{"formula": "(Mg,Ta)-codoped Hf0.5Zr0.5O2 in the non-polar Pbcn phase, with Mg on 3.12% and Ta on 6.25% of cation sites", "case": "relaxed lattice parameters and positions (zero stress), one Zr15Hf14Ta2MgO64 SQS, no configurational averaging", "xc": "r²SCAN+rVV10", "ECN(Mg)": 5.9, "average first-shell bond length of Mg [angstrom]": 2.095, "ECN(O)": 2.9, "average first-shell bond length of O [angstrom]": 2.078}